In3As2 (space group P-3m1) | MACE-MPA-0 (machine-learned potential) (remark: doubtful: it relaxed to a cell whose proportions differ from the given one's by over 8%) | lowest optical phonon frequency at Γ (imaginary shown as negative): 44.78 cm-1
LiSc2NbO6 (space group R3), under biaxial strain of +4.5% in the (0001) plane | DFT-PBEsol | lowest optical phonon frequency at Γ (imaginary shown as negative): 142.4 cm-1